formula, symmetry, functional, remark, formation energy [eV per atom]
AgPd5Al4, P4/mmm, r2SCAN+rVV10, -, -0.78
Hf3WN4, Cmmm, PBEsol, -, -1.43
FePtCu2, P4mm, TM, doubtful: it includes the strain energy of another functional's geometry, -0.03
CdZn4Se4Te, Imm2, PET-MAD-S 1.6 (machine-learned potential), -, -0.78
Hg4At3Br5, Cm, rVV10, -, -0.54
KNaS, P63/mmc, MACE-MPA-0 (machine-learned potential), -, -1.04
ScNiCoIn, F-43m, HSE06, -, -0.52
Ti2Al, P63/mmc, rMS-RPBEl, -, -0.31
HfMoGe2, R-3m, HSE06, -, -0.06
MgHfN2, I-42d, r2SCAN, -, -1.49
Ba2O8I3Br, C2, SOGGA, doubtful: it includes the strain energy of another functional's geometry, -1.07
NaCuS, P63/mmc, HSE06, -, -0.81
Fr2AsOCl3F2, Cm, optB86b-vdW, doubtful: it includes the strain energy of another functional's geometry, -1.78
NbRuRhGa, F-43m, HSE06, -, -0.67
Hf2N (dihafnium nitride), R-3m, RPA@r2SCAN, doubtful: it includes the strain energy of another functional's geometry, -1.15
PdPtAgGa, I4/mmm, SevenNet-l3i5 (machine-learned potential), -, -0.44
Nb5MoSn2, P-4m2, HSE06, doubtful: it includes the strain energy of another functional's geometry, -0.25
Sc2ZrN2, R-3m, optB88-vdW, -, -1.77
Li2Ag2TiS4, I-42m, r2SCAN+D3(BJ), -, -1.11
Hf2ZrTaTi8, C2/m, SevenNet-l3i5 (machine-learned potential), -, 0.01
WTa2Mo3, Cmm2, r2SCAN, -, -0.04
Al6PAs5, C222, PET-MAD-S 1.6 (machine-learned potential), -, -0.63
MgSn3O4, I4mm, r2SCAN+rVV10, -, -1.68
MgScIrRh, F-43m, LDA, -, -0.74